Relaxed structures from a DFT study of In on As's site near the interface of HfO2 on In-terminated InAs(001)

They can include metastable forms and reference structures, such as a clean host or a free molecule. Learned potentials proposed many of the starting structures, and made any amorphous part.

A periodic cell (As39H2Hf42In49O95, charge +4), relaxed in HSE06:
227
Lattice="12.2171 0 0 0 12.2171 0 -0.5656 0.4822 28.2393" pbc="T T T"
In 0.315 9.715 0.035
In 0.566 2.52 0.47
In 3.014 0.364 0.638
In 9.078 3.911 0.575
In 9.41 11.932 0.552
In 2.758 6.668 0.744
As 4.671 8.093 1.722
As 10.853 8.083 1.688
As 1.301 4.778 1.817
As 7.458 10.84 1.821
As 10.758 1.553 1.853
As 4.753 1.943 1.903
As 1.63 10.833 2.01
In 3.011 3.421 3.297
In 12.052 6.319 3.32
In 9.134 9.355 3.261
In 6.176 0.277 3.378
In 9.336 3.112 3.472
In 3.12 9.362 3.509
In 0.042 12.27 3.495
In 5.78 6.702 3.61
As 1.544 1.781 4.819
As 1.456 7.801 4.841
As 7.629 1.785 4.925
As 4.511 4.848 4.908
As 10.622 4.829 4.92
As 7.663 7.9 4.894
As 10.585 10.852 4.906
As 4.615 10.997 4.914
In 3.007 0.252 6.407
In 0.01 3.262 6.394
In 6.069 3.318 6.437
In -0.044 9.342 6.398
In 9.136 0.203 6.461
In 2.935 6.343 6.469
In 9.067 6.306 6.471
In 6.11 9.45 6.451
As 10.685 1.744 7.903
As 4.512 1.782 7.915
As 10.638 7.829 7.919
As 4.537 7.882 7.888
As 1.504 10.878 7.881
As 1.429 4.818 7.98
As 7.539 4.83 7.976
As 7.635 10.903 8.008
In 5.999 0.208 9.427
In 9.147 3.288 9.393
In -0.058 12.354 9.405
In 2.985 3.293 9.465
In -0.094 6.36 9.527
In 5.994 6.37 9.488
In 9.14 9.299 9.52
In 3.016 9.366 9.456
As 7.571 1.772 10.821
As 1.426 1.712 10.884
As 10.546 4.842 10.995
As 4.438 4.879 10.998
As 1.468 7.889 11.024
As 10.765 10.758 10.985
As 4.554 10.852 10.982
As 7.54 7.825 11.052
In 9.041 12.3 12.176
In 6.073 3.324 12.325
In -0.114 3.243 12.365
In 2.943 12.391 12.369
In 9.026 6.312 12.626
In 2.91 6.371 12.608
In 6.062 9.365 12.621
In 0.099 9.384 12.74
As 4.561 1.724 13.688
As 10.405 1.707 13.661
As 7.765 10.9 13.934
As 1.409 4.634 14.011
As 7.365 4.755 14.135
As 10.701 7.708 14.135
As 4.377 7.957 14.183
As 1.629 11.072 14.206
In 6.007 12.389 15.166
In -0.275 0.42 15.255
In 8.785 2.91 15.325
In 3.169 3.174 15.301
In 11.726 5.642 15.476
In 5.56 6.074 15.545
In 9.464 9.532 15.558
In 3.262 9.694 15.937
O 10.303 4.214 16.044
O 11.179 10.798 15.96
O 5.136 10.818 16.224
O 3.97 4.851 16.303
O 6.487 1.645 16.563
O 2.804 1.789 16.735
O -0.122 1.909 16.83
H 8.407 9.317 16.882
O 9.359 1.884 17.114
O 1.621 9.241 17.299
O 8.552 6.557 17.483
O 11.022 8.339 17.557
O -0.318 5.367 17.684
O 5.624 6.371 17.682
Hf -0.225 10.105 17.674
Hf 10.784 3.265 17.771
O 4.135 9.044 17.853
Hf 1.474 1.646 18.083
Hf 5.669 10.375 18.149
Hf 3.989 5.254 18.27
O 0.863 11.901 18.324
Hf 5.786 1.763 18.361
Hf 10.323 6.705 18.388
O 7.516 11.45 18.436
O 10.136 10.932 18.465
O 4.859 12.233 18.615
Hf 9.05 0.546 18.661
O 4.761 3.4 18.674
O 7.024 8.942 18.725
O 2.381 3.936 18.774
O 2.36 6.497 18.767
Hf 7.209 6.909 18.81
O 9.764 4.594 19.093
Hf 2.584 8.638 19.08
O 0.149 3.098 19.195
O 7.534 1.984 19.302
Hf 0.816 5.174 19.467
O 10.043 2.128 19.582
Hf 8.688 9.992 19.573
O 0.453 9.572 19.653
O 2.588 1.267 19.768
O 7.183 5.052 19.802
O 9.077 7.751 19.762
O 11.741 6.806 19.946
O 2.89 10.512 19.857
Hf 8.463 3.518 20.224
O 4.234 7.842 20.277
O 5.361 10.339 20.269
Hf 3.411 3.123 20.43
Hf 1.195 11.442 20.405
O 9.035 11.828 20.55
O 4.982 1.748 20.62
O 4.535 5.129 20.568
Hf 4.207 11.994 20.555
O 11.751 12.538 20.578
O 6.813 7.335 21.045
Hf 11.513 2.371 21.063
O 2.101 4.998 21.12
O 1.688 7.787 21.212
Hf -0.187 8.381 21.198
O 10.158 9.524 21.176
O -0.375 4.494 21.448
Hf 5.515 8.851 21.557
O 7.623 9.738 21.62
Hf 6.383 5.326 21.689
Hf 3.321 6.628 21.656
O 1.268 2.553 21.831
O 9.611 3.211 21.919
Hf 8.72 7.893 21.866
O 2.567 12.14 21.886
O 6.788 3.361 21.954
O 8.519 5.746 22.047
Hf 10.507 11.516 21.98
O 0.309 10.406 22.145
O 5.636 12.122 22.124
O 3.745 2.928 22.467
O 10.656 7.333 22.543
O 11.102 1.216 22.672
Hf 5.487 1.881 22.655
Hf 10.347 5.086 22.747
O 3.781 8.668 22.676
O 5.102 6.46 22.792
Hf 1.267 4.455 22.927
Hf 7.171 11.277 23.144
O 8.917 12.297 23.074
Hf 2.261 1.406 23.264
O 2.832 5.619 23.515
O 5.964 9.603 23.582
Hf 9.617 1.934 23.804
O -0.089 5.612 23.875
O 8.459 8.129 23.867
O 10.693 10.578 23.988
O 4.066 0.983 24.076
O 6.777 1.067 24.122
O 10.843 3.544 24.115
O 0.831 12.557 24.216
Hf 0.579 10.526 24.265
O 1.679 3.109 24.368
O 9.604 5.761 24.607
O 0.213 8.525 24.645
Hf 4.038 9.191 24.581
O 6.254 5.043 24.657
Hf 10.423 7.811 24.698
Hf 4.478 5.992 24.755
O 8.316 3.09 24.933
O 2.607 10.63 24.883
O 7.857 10.706 24.972
O 2.932 7.619 25.235
O 5.409 7.717 25.304
O 10.432 0.907 25.379
Hf 7.154 8.775 25.384
Hf 7.953 5.042 25.686
Hf 11.259 4.781 25.75
Hf 9.682 11.18 25.774
Hf 3.852 12.23 25.918
Hf 7.084 1.823 25.96
O 5.037 10.492 25.954
Hf 0.16 0.938 26.126
Hf 1.116 7.325 26.094
O 9.587 9.052 26.071
O 2.263 1.311 26.208
O 3.953 4.459 26.247
O 11.28 6.824 26.222
O -0.12 11.066 26.191
Hf 2.121 3.56 26.315
O 1.062 5.272 26.264
O 7.871 6.921 26.434
O -0.097 3.028 26.537
O 5.188 1.554 26.58
O 8.207 0.508 26.798
O 9.622 4.584 27.027
O 6.987 3.668 27.188
H 2.753 6.58 27.406
O 7.074 9.259 27.378
O 0.944 8.472 27.71
In 4.952 3.327 27.804
O 10.056 11.063 27.797
In 8.782 8.154 27.903
O 3.707 11.703 27.875
O 0.341 0.929 28.11
In 5.359 10.282 28.13
O 2.11 3.071 28.225

A periodic cell (As39H2Hf42In49O95, charge +3, net moment 1 μB), relaxed in HSE06:
227
Lattice="12.2171 0 0 0 12.2171 0 -0.5656 0.4822 28.2393" pbc="T T T"
In 9.014 3.896 0.42
In 0.915 2.603 0.469
In 9.435 12.023 0.566
In 2.85 6.628 0.684
In 3.026 12.215 0.934
As 10.819 7.997 1.667
As 4.705 8.082 1.728
As 10.92 1.601 1.768
As 7.482 10.878 1.828
As 1.445 4.774 1.891
As 4.597 1.704 2.077
As 1.45 10.58 2.116
In 9.11 9.318 3.228
In 9.337 3.04 3.32
In 12.023 6.234 3.311
In 3.012 3.29 3.438
In 6.101 0.147 3.504
In -0.019 12.255 3.49
In 5.767 6.638 3.602
In 3.098 9.212 3.553
As 1.474 1.702 4.9
As 7.647 1.74 4.88
As 10.566 4.737 4.878
As 1.417 7.685 4.883
As 7.651 7.849 4.884
As 10.556 10.794 4.904
As 4.524 4.795 4.95
As 4.557 10.848 4.999
In 9.104 0.15 6.446
In 2.976 0.177 6.446
In -0.07 3.206 6.417
In 6.101 3.249 6.431
In 9.058 6.249 6.446
In -0.069 9.285 6.395
In 2.913 6.251 6.508
In 6.092 9.337 6.499
As 4.505 1.734 7.91
As 10.632 1.678 7.931
As 4.503 7.797 7.933
As 10.613 7.773 7.921
As 1.467 10.81 7.909
As 1.383 4.742 8.002
As 7.535 4.787 7.981
As 7.609 10.849 8.011
In 9.119 3.244 9.413
In -0.089 12.302 9.42
In 5.977 12.375 9.433
In 2.964 3.23 9.471
In -0.117 6.315 9.539
In 5.979 6.3 9.511
In 2.991 9.31 9.48
In 9.118 9.25 9.522
As 7.538 1.73 10.833
As 1.397 1.663 10.898
As 4.404 4.827 11.011
As 10.522 4.802 11.009
As 1.439 7.845 11.046
As 10.733 10.712 10.998
As 4.528 10.811 10.993
As 7.514 7.784 11.06
In 9.017 12.266 12.187
In 6.049 3.287 12.338
In -0.138 3.203 12.381
In 2.92 12.352 12.383
In 2.891 6.336 12.629
In 9.003 6.277 12.636
In 6.045 9.335 12.633
In 0.073 9.353 12.756
As 4.536 1.694 13.695
As 10.359 1.688 13.677
As 7.751 10.864 13.944
As 1.377 4.608 14.023
As 7.341 4.729 14.142
As 10.67 7.682 14.142
As 4.358 7.935 14.196
As 1.592 11.051 14.219
In 6.001 12.373 15.165
In 11.905 0.411 15.271
In 3.159 3.168 15.301
In 8.723 2.871 15.36
In 11.677 5.61 15.477
In 5.566 6.073 15.571
In 9.456 9.496 15.596
In 3.244 9.695 15.943
O 11.151 10.788 15.974
O 10.245 4.198 16.055
O 5.121 10.813 16.22
O 3.978 4.838 16.296
O 6.504 1.64 16.552
O 2.768 1.751 16.692
O -0.154 1.917 16.821
H 8.341 9.299 16.869
O 9.342 1.862 17.131
O 1.599 9.234 17.304
O 8.525 6.55 17.531
O 10.993 8.34 17.546
O -0.341 5.371 17.668
O 5.63 6.342 17.711
Hf -0.246 10.105 17.694
Hf 10.74 3.265 17.789
O 4.121 9.045 17.84
Hf 1.452 1.651 18.056
Hf 5.666 10.366 18.153
Hf 4.004 5.205 18.279
O 0.831 11.908 18.308
Hf 5.796 1.727 18.363
Hf 10.302 6.713 18.412
O 10.114 10.922 18.491
O 7.501 11.465 18.453
O 4.84 12.22 18.613
Hf 9.05 0.543 18.695
O 4.745 3.347 18.652
O 2.362 3.904 18.705
O 7.025 8.94 18.733
O 2.411 6.48 18.865
Hf 7.193 6.902 18.877
O 9.752 4.599 19.115
Hf 2.577 8.669 19.09
O 0.128 3.096 19.18
O 7.524 1.987 19.319
Hf 0.79 5.149 19.438
O 10.025 2.137 19.594
Hf 8.653 10.007 19.617
O 2.551 1.241 19.747
O 0.452 9.591 19.661
O 9.084 7.774 19.784
O 2.879 10.536 19.836
O 7.2 5.088 19.915
O 11.764 6.821 19.936
O 5.384 10.349 20.244
Hf 8.418 3.525 20.274
O 4.225 7.927 20.279
Hf 3.372 3.073 20.413
Hf 1.197 11.483 20.407
O 4.548 5.109 20.53
O 4.963 1.721 20.612
O 9.029 11.852 20.583
Hf 4.216 11.963 20.578
O 11.729 12.542 20.571
O 2.099 4.896 21.034
Hf 11.502 2.379 21.059
O 6.845 7.357 21.092
O 1.703 7.797 21.219
Hf -0.171 8.397 21.209
O 10.166 9.549 21.196
O -0.369 4.511 21.414
Hf 3.306 6.542 21.453
Hf 5.499 8.895 21.605
O 7.632 9.77 21.625
O 1.268 2.535 21.796
O 9.628 3.243 21.933
O 6.785 3.371 21.936
Hf 6.438 5.408 21.88
Hf 8.735 7.941 21.889
O 2.558 12.168 21.89
Hf 10.512 11.532 22.002
O 8.536 5.792 22.11
O 5.664 12.119 22.129
O 0.317 10.437 22.154
O 3.744 2.929 22.444
O 10.681 7.363 22.535
Hf 5.492 1.889 22.64
O 4.993 6.759 22.642
O 3.804 9.233 22.637
O 11.109 1.234 22.67
Hf 10.373 5.114 22.745
Hf 1.265 4.475 22.867
O 8.939 12.325 23.129
Hf 7.181 11.338 23.226
Hf 2.266 1.422 23.284
O 2.834 5.672 23.348
O 6.079 9.607 23.642
O -0.062 5.639 23.835
Hf 9.669 1.954 23.858
O 8.513 8.189 23.887
O 10.722 10.613 24.024
O 4.082 1.003 24.064
O 10.872 3.572 24.13
O 6.733 1.066 24.158
O 6.369 5.275 24.184
O 0.804 12.603 24.237
O 1.64 3.148 24.291
Hf 0.621 10.574 24.281
O 9.661 5.809 24.589
Hf 4.443 6.135 24.606
O 0.232 8.568 24.629
Hf 4.069 9.343 24.567
Hf 10.461 7.851 24.705
O 8.262 3.129 24.796
O 2.595 10.704 24.961
O 7.901 10.751 25.048
O 2.94 7.689 25.074
O 5.397 7.796 25.303
O 10.491 0.956 25.44
Hf 7.167 8.802 25.373
Hf 7.935 5.079 25.525
Hf 11.304 4.805 25.75
Hf 9.73 11.221 25.796
O 4.011 4.596 25.864
O 5.087 10.618 25.937
Hf 7.034 1.926 25.983
Hf 1.168 7.353 26.031
Hf 3.905 12.364 25.975
O 2.302 1.42 26.094
O 9.663 9.075 26.119
Hf 0.254 0.987 26.179
Hf 2.276 3.659 26.171
O 1.122 5.319 26.191
O 11.338 6.848 26.208
O -0.075 11.109 26.241
O 7.86 6.927 26.363
O -0.006 3.071 26.579
O 5.166 1.641 26.663
O 8.201 0.661 26.842
O 9.629 4.626 26.932
O 7.035 3.804 26.992
H 2.846 6.626 27.319
O 7.075 9.244 27.383
O 0.995 8.449 27.686
O 10.068 11.124 27.819
In 8.762 8.1 27.874
O 3.699 11.648 27.889
O 2.462 3.39 28.095
In 4.803 3.52 28.062
In 5.411 10.32 28.115
O 0.632 1.026 28.174
In -0.299 10.092 28.229

A periodic cell (As39H2Hf42In49O95, charge +3, net moment 1 μB), relaxed in HSE06:
227
Lattice="12.2171 0 0 0 12.2171 0 -0.5656 0.4822 28.2393" pbc="T T T"
O 2.644 2.6 0
In 0.323 9.675 0.095
In 0.539 2.492 0.441
In 9.034 4.182 0.477
In 3.034 0.325 0.599
In 9.444 11.92 0.588
In 2.737 6.609 0.782
As 4.652 8.043 1.745
As 10.839 8.057 1.716
As 7.45 10.817 1.808
As 10.807 1.504 1.887
As 4.73 1.845 1.893
As 1.286 4.728 1.854
As 1.65 10.819 2.033
In 9.266 3.219 3.212
In 3.016 3.305 3.281
In 12.037 6.283 3.345
In 9.115 9.336 3.267
In 6.142 0.246 3.403
In 3.116 9.33 3.527
In 0.04 12.238 3.513
In 5.769 6.641 3.615
As 7.679 1.814 4.824
As 1.528 1.742 4.855
As 4.482 4.792 4.899
As 10.576 4.762 4.883
As 1.446 7.773 4.857
As 7.648 7.862 4.894
As 10.575 10.82 4.918
As 4.615 10.946 4.949
In 3.007 0.223 6.418
In 9.124 0.226 6.406
In -0.03 3.238 6.373
In 6.091 3.275 6.378
In 9.07 6.262 6.445
In -0.056 9.313 6.405
In 2.929 6.303 6.462
In 6.11 9.405 6.468
As 10.664 1.725 7.908
As 4.523 1.77 7.902
As 4.522 7.846 7.899
As 10.62 7.797 7.918
As 1.491 10.855 7.89
As 1.405 4.787 7.969
As 7.523 4.803 7.957
As 7.64 10.905 7.982
In 5.999 0.191 9.411
In 2.978 3.274 9.444
In 9.126 3.275 9.383
In -0.071 12.339 9.399
In -0.103 6.337 9.519
In 5.989 6.338 9.48
In 3.006 9.345 9.455
In 9.13 9.294 9.498
As 7.559 1.756 10.824
As 1.414 1.702 10.881
As 10.529 4.827 10.992
As 4.422 4.861 10.996
As 7.529 7.817 11.04
As 1.451 7.874 11.025
As 10.752 10.745 10.984
As 4.544 10.844 10.974
In 9.039 12.295 12.176
In 6.064 3.315 12.321
In -0.134 3.228 12.362
In 2.936 12.384 12.362
In 9.017 6.308 12.617
In 2.897 6.362 12.602
In 6.052 9.358 12.608
In 0.086 9.376 12.737
As 4.544 1.727 13.69
As 10.377 1.71 13.679
As 7.752 10.896 13.93
As 1.381 4.633 14.007
As 7.358 4.75 14.132
As 10.682 7.707 14.139
As 4.363 7.961 14.174
As 1.617 11.071 14.203
In 6.009 12.407 15.159
In -0.285 0.424 15.256
In 3.149 3.187 15.294
In 8.74 2.894 15.358
In 11.696 5.635 15.476
In 5.551 6.079 15.527
In 9.453 9.543 15.556
In 3.258 9.705 15.932
O 11.174 10.8 15.965
O 10.277 4.207 16.055
O 5.136 10.837 16.216
O 3.953 4.871 16.283
O 6.526 1.679 16.544
O 2.784 1.794 16.72
O -0.129 1.918 16.831
H 8.42 9.335 16.903
O 9.364 1.877 17.133
O 1.617 9.253 17.301
O 8.555 6.572 17.48
O 11.022 8.347 17.576
O -0.327 5.377 17.684
O 5.623 6.382 17.664
Hf -0.229 10.113 17.681
Hf 10.78 3.268 17.78
O 4.134 9.066 17.843
Hf 1.468 1.657 18.081
Hf 5.671 10.399 18.139
Hf 5.802 1.799 18.345
Hf 3.981 5.271 18.256
O 0.855 11.912 18.332
Hf 10.319 6.712 18.402
O 7.524 11.455 18.435
O 10.144 10.943 18.476
O 4.756 3.419 18.626
O 4.871 12.272 18.587
Hf 9.058 0.545 18.68
O 7.009 8.953 18.729
O 2.373 3.952 18.758
O 2.352 6.514 18.763
Hf 7.203 6.918 18.799
O 9.77 4.602 19.1
Hf 2.585 8.654 19.079
O 0.148 3.108 19.201
O 7.54 1.995 19.308
Hf 0.814 5.184 19.465
O 10.046 2.136 19.601
Hf 8.689 9.985 19.573
O 0.453 9.576 19.663
O 2.598 1.286 19.751
O 7.197 5.059 19.777
O 9.066 7.758 19.766
O 2.889 10.539 19.836
O 11.735 6.811 19.964
Hf 8.476 3.523 20.238
O 5.348 10.382 20.249
O 4.243 7.866 20.257
Hf 3.397 3.151 20.429
Hf 1.191 11.444 20.413
O 4.529 5.142 20.517
Hf 4.194 12.048 20.523
O 4.973 1.804 20.598
O 9.037 11.822 20.559
O 11.747 12.54 20.588
O 6.806 7.348 21.042
Hf 11.52 2.384 21.085
O 2.096 5.008 21.111
O 1.699 7.807 21.21
Hf -0.183 8.384 21.213
O 10.165 9.525 21.176
O -0.387 4.499 21.473
Hf 5.528 8.89 21.517
Hf 3.335 6.628 21.642
O 7.626 9.748 21.583
Hf 6.401 5.333 21.66
O 1.287 2.566 21.816
O 9.613 3.214 21.939
O 6.804 3.38 21.94
Hf 8.71 7.904 21.885
O 2.567 12.156 21.866
O 8.524 5.756 22.045
Hf 10.519 11.515 21.986
O 5.658 12.189 22.05
O 0.303 10.408 22.158
O 3.748 2.968 22.466
O 10.637 7.352 22.578
O 11.131 1.228 22.693
Hf 5.485 1.915 22.653
O 3.833 8.611 22.669
Hf 10.345 5.095 22.787
O 5.102 6.368 22.778
Hf 1.282 4.475 22.94
O 8.95 12.328 23.041
Hf 7.178 11.38 23.084
Hf 2.265 1.416 23.271
O 2.812 5.672 23.497
O 5.951 9.729 23.53
Hf 9.618 1.935 23.823
O -0.093 5.616 23.872
O 8.378 8.135 23.877
O 4.068 0.965 24.034
O 10.657 10.496 24.012
O 6.79 1.098 24.083
O 10.809 3.564 24.143
O 0.858 12.53 24.216
Hf 0.577 10.499 24.288
O 1.691 3.116 24.364
Hf 4.035 9.174 24.57
O 6.316 5.114 24.749
O 9.57 5.807 24.68
Hf 10.41 7.832 24.718
O 0.224 8.503 24.658
Hf 4.501 6.011 24.754
O 8.302 3.046 24.946
O 2.592 10.56 24.859
O 7.873 10.841 24.932
O 5.49 7.741 25.216
O 2.979 7.604 25.278
Hf 7.101 9.016 25.309
O 10.451 0.88 25.378
Hf 11.296 4.764 25.783
Hf 7.985 4.916 25.751
Hf 9.721 11.193 25.823
O 5.11 10.424 25.922
Hf 3.913 12.225 25.925
Hf 7.061 1.763 26.039
Hf 0.203 0.933 26.118
Hf 1.132 7.303 26.118
O 9.365 8.948 26.078
O 2.31 1.301 26.195
O 3.954 4.52 26.164
O 11.291 6.836 26.229
O -0.161 11.039 26.182
Hf 2.192 3.536 26.337
O 1.087 5.254 26.277
O -0.029 2.983 26.497
O 5.235 1.341 26.569
O 8.261 0.458 26.823
O 9.795 4.391 27.059
O 7.064 3.541 27.196
O 7.9 6.262 27.31
O 6.992 9.098 27.339
H 2.743 6.568 27.431
O 0.942 8.446 27.732
O 10.059 10.991 27.821
O 3.64 11.566 27.83
In 8.69 8.086 27.991
O 0.379 0.873 28.086
In 5.075 4.006 28.088
In 5.32 10.214 28.154

A periodic cell (As39H2Hf42In49O95, charge +2), relaxed in HSE06:
227
Lattice="12.2171 0 0 0 12.2171 0 -0.5656 0.4822 28.2393" pbc="T T T"
In 0.355 9.744 0.069
In 0.54 2.348 0.474
In 9.519 11.985 0.556
In 9.33 3.874 0.67
In 3.041 0.296 0.751
In 2.787 6.685 0.805
As 10.838 8.119 1.731
As 1.251 4.788 1.771
As 4.788 7.974 1.82
As 7.484 10.923 1.782
As 10.674 1.687 1.876
As 4.738 1.983 1.928
As 1.625 10.799 2.108
In 2.968 3.511 3.31
In 12.02 6.312 3.339
In 9.058 9.379 3.28
In 6.239 0.362 3.401
In 8.244 4.267 3.403
In -0.024 0.129 3.474
In 6.171 6.28 3.473
In 3.212 9.307 3.53
As 1.49 1.839 4.804
As 7.693 1.986 4.819
As 10.452 4.847 4.825
As 1.422 7.846 4.841
As 4.444 4.917 4.947
As 7.571 7.974 4.928
As 10.531 10.914 4.89
As 4.605 11.075 4.894
In 12.087 3.316 6.304
In 2.966 0.308 6.378
In 9.088 0.332 6.386
In 5.999 3.303 6.379
In 9.091 6.427 6.435
In -0.077 9.41 6.37
In 6.065 9.519 6.443
In 2.878 6.383 6.467
As 4.461 1.817 7.927
As 10.638 1.797 7.905
As 1.333 4.843 7.939
As 7.503 4.888 7.893
As 4.498 7.926 7.886
As 10.624 7.915 7.945
As 1.476 10.929 7.874
As 7.608 10.997 7.975
In 9.076 3.364 9.345
In -0.093 0.185 9.386
In 5.965 0.251 9.418
In 2.915 3.342 9.427
In 5.979 6.391 9.44
In 2.986 9.403 9.443
In -0.131 6.396 9.514
In 9.094 9.381 9.495
As 7.54 1.823 10.812
As 1.393 1.748 10.888
As 4.405 4.911 10.972
As 10.505 4.871 10.986
As 1.443 7.917 11.022
As 7.511 7.86 11.029
As 10.736 10.806 10.985
As 4.526 10.884 10.984
In 9.011 12.352 12.164
In 6.035 3.359 12.315
In -0.156 3.272 12.359
In 2.916 12.424 12.365
In 8.996 6.345 12.607
In 2.892 6.395 12.592
In 6.037 9.386 12.606
In 0.071 9.41 12.725
As 4.543 1.744 13.696
As 10.385 1.725 13.68
As 7.746 10.925 13.922
As 1.387 4.654 14.009
As 7.346 4.772 14.14
As 10.681 7.72 14.131
As 4.366 7.964 14.187
As 1.619 11.08 14.205
In 5.987 12.398 15.172
In -0.286 0.414 15.252
In 8.757 2.918 15.343
In 3.141 3.186 15.305
In 11.703 5.647 15.481
In 9.445 9.553 15.538
In 5.538 6.075 15.557
In 3.256 9.69 15.942
O 11.172 10.794 15.971
O 10.288 4.212 16.061
O 5.13 10.819 16.236
O 3.958 4.846 16.324
O 6.482 1.642 16.578
O 2.779 1.786 16.729
O -0.135 1.889 16.842
H 8.404 9.308 16.87
O 9.347 1.878 17.13
O 1.625 9.224 17.303
O 8.554 6.537 17.494
O 11.031 8.317 17.566
O -0.317 5.348 17.694
O 5.622 6.355 17.698
Hf -0.225 10.087 17.68
Hf 10.781 3.252 17.781
O 4.137 9.031 17.86
Hf 1.467 1.624 18.09
Hf 5.671 10.359 18.158
Hf 3.991 5.232 18.298
O 0.871 11.877 18.327
Hf 5.792 1.746 18.383
Hf 10.326 6.688 18.4
O 7.52 11.437 18.448
O 10.138 10.909 18.474
O 4.863 12.216 18.627
Hf 9.058 0.526 18.676
O 4.758 3.375 18.686
O 7.03 8.926 18.726
O 2.384 3.916 18.795
O 2.362 6.479 18.774
Hf 7.212 6.89 18.822
O 9.769 4.578 19.106
Hf 2.587 8.617 19.091
O 0.154 3.077 19.198
O 7.541 1.963 19.322
Hf 0.817 5.152 19.482
O 10.052 2.11 19.594
Hf 8.69 9.971 19.59
O 0.465 9.548 19.654
O 2.589 1.24 19.769
O 7.188 5.031 19.808
O 9.078 7.731 19.768
O 2.9 10.491 19.868
O 11.746 6.787 19.953
Hf 8.472 3.499 20.243
O 4.242 7.823 20.286
O 5.368 10.314 20.276
Hf 1.211 11.425 20.423
Hf 3.396 3.089 20.462
O 4.98 1.728 20.632
O 4.542 5.108 20.578
O 9.047 11.808 20.557
Hf 4.217 11.972 20.573
O 11.767 12.516 20.577
Hf 11.532 2.348 21.076
O 2.11 4.984 21.128
O 6.82 7.314 21.056
O 1.698 7.767 21.216
Hf -0.178 8.363 21.209
O 10.169 9.5 21.172
O -0.362 4.468 21.446
Hf 5.525 8.831 21.573
O 7.635 9.713 21.627
Hf 6.392 5.302 21.7
Hf 3.333 6.61 21.676
O 1.302 2.526 21.84
O 9.625 3.189 21.926
Hf 8.732 7.868 21.886
O 2.587 12.131 21.898
O 6.807 3.339 21.953
O 8.53 5.72 22.046
Hf 10.522 11.488 21.993
O 0.325 10.37 22.136
O 5.669 12.099 22.113
O 3.773 2.911 22.491
O 10.667 7.308 22.547
O 11.106 1.189 22.665
Hf 5.509 1.848 22.668
O 3.792 8.629 22.691
Hf 10.355 5.056 22.762
O 5.117 6.426 22.808
Hf 1.279 4.439 22.936
O 8.931 12.263 23.076
Hf 7.184 11.253 23.172
Hf 2.296 1.384 23.328
O 2.847 5.599 23.521
O 5.964 9.584 23.589
Hf 9.629 1.899 23.82
O -0.082 5.586 23.87
O 8.468 8.094 23.875
O 10.701 10.533 23.969
O 4.117 0.932 24.067
O 6.805 1.036 24.124
O 10.869 3.504 24.108
O 0.826 12.5 24.167
Hf 0.593 10.469 24.271
O 1.688 3.106 24.367
O 9.621 5.719 24.618
Hf 4.049 9.156 24.607
O 6.274 5.019 24.685
Hf 10.435 7.765 24.723
O 0.226 8.473 24.657
Hf 4.494 5.953 24.78
O 8.331 3.059 24.924
O 2.617 10.592 24.885
O 7.872 10.665 24.986
O 2.944 7.585 25.258
O 5.427 7.679 25.315
O 10.458 0.867 25.365
Hf 7.173 8.737 25.42
Hf 7.968 4.992 25.742
Hf 11.293 4.731 25.754
Hf 9.708 11.144 25.791
Hf 7.114 1.789 25.98
O 5.04 10.439 25.989
Hf 3.893 12.195 25.954
Hf 0.2 0.889 26.086
O 2.293 1.295 26.074
Hf 1.132 7.294 26.147
O 9.596 9.012 26.079
O 11.302 6.779 26.24
O -0.123 11.014 26.153
Hf 2.133 3.51 26.342
O 3.965 4.418 26.266
O 1.084 5.23 26.267
O 7.904 6.89 26.439
O -0.072 2.958 26.521
O 5.215 1.5 26.594
O 8.256 0.471 26.779
O 9.677 4.519 27.01
O 7.012 3.606 27.169
H 2.721 6.574 27.437
O 7.082 9.211 27.401
O 0.96 8.482 27.73
In 5.005 3.298 27.829
O 10.091 11.04 27.795
In 8.796 8.117 27.943
O 3.688 11.683 27.888
O 0.438 0.773 28.039
O 2.066 2.974 28.231
In 5.346 10.198 28.211
